Computed values

Calculations on LaIr2Ge2 in P4/nmm with r2SCAN yield an E_f of -0.9 eV per atom.

With r2SCAN, we obtain for RbMo3O8 in P-3m1 a crystallographic density D_x of 3.84 g cm⁻³, a formation energy ΔE_cp relative to the most competing phases of 37 meV atom⁻¹ and an energy of cohesion of 5.50 eV per atom.